## niobium(IV) selenide, 2D sheet
LDA results
lowest q = 0 optical phonon frequency ν_opt (minus sign if imaginary): 130.6 1/cm

## Ni3Pd3CoMn (P-4m2)
r²SCAN results
net magnetic moment μ: 1.14 Bohr magnetons per atom

## VTl3Se4 (I-43m)
GGA-PBE results
average electron effective mass: 1.46 m₀

## BiSbI6, 2D sheet
HSE06 results
calculated band gap: 2.93 eV